Computed values

ordered ZnSe₀.₂₅Te₀.₇₅ [Amm2] / PET-OMAD-S (machine-learned potential) (remark: without LO-TO splitting) / highest phonon wavenumber at q = 0 (without LO–TO splitting) 198 cm⁻¹